| compound | symmetry | case | functional | remark | result | measured |
|---|---|---|---|---|---|---|
| Fe3Pd2Au | C2/m | - | r2SCAN | - | largest atomic magnetic moment 3.20 μ_B; magnetization 1.35 T; Fermi-level spin polarization magnitude 60 %; energy of the lowest non-ferromagnetic order relative to the ferromagnetic state 25 meV per magnetic atom | - |
| Sr4PdO5 | I4/m | - | r2SCAN | - | shear modulus 53 GPa; Young modulus 136 GPa | - |
| GaNaO2 | Pnma, #62 | - | a fit to the RPA's screening (on r2SCAN's bands) | - | screening wave vector 1.40 Å⁻¹ | - |
| AlSc4N3 | Cmcm, #63 | neutral aluminum vacancy, Al-rich growth conditions | r2SCAN | - | E_f 1.91 eV | - |
| Hf2MgN3F | R-3m, #166 | - | HSE06 | - | theoretical VBM–CBM gap 2.18 eV | - |
| hexagonal SnNi3 | - | (0001) face, slab: large | RPBE | - | RPBE-calculated hydrogen adsorption energy ΔE_H* -0.72 eV; RPBE-calculated chlorine adsorption energy ΔE_Cl* -1.02 eV; DFT-RPBE ΔΔE_ads(H − Cl) 0.31 eV | - |
| Cu2S | I4132, #214 | - | r2SCAN | - | theoretical VBM–CBM gap 0.11 eV | Cu2S (P21/c): band gap = 1.2 eV (indirect) |
| Cu2CaO4 | I41/a, #88 | - | r2SCAN+U | - | formation energy from the elements -1.48 eV atom⁻¹ | - |
| PtCuKS3 | P63/mcm, #193 | - | r2SCAN | - | formation energy from the elements -0.70 eV atom⁻¹ | - |
| Ba2LaIn4B4N4 | P3m1 | - | r2SCAN | the magnetic order is undecided | largest atomic magnetic moment 0.09 μ_B; magnetization 0.04 T; Fermi-level spin polarization magnitude 15 % | - |
| Th2CsAs2P | P-3m1, #164 | - | r2SCAN | - | formation energy from the elements -1.33 eV atom⁻¹ | - |
| SnIn2ZnO6 | R3, #146 | - | HSE06 | - | theoretical lowest direct bandgap 2.89 eV; bandgap calculated with spin–orbit coupling (SOC) 2.88 eV | - |